First-principles data

Task: estimate the DFT (PBEsol) result for a (001) film of BaY3Ru (about 13 Å thick (on the ordered crystal's own axes), with Ca for the outermost Ba).
Answer: vacuum work function 3.04 eV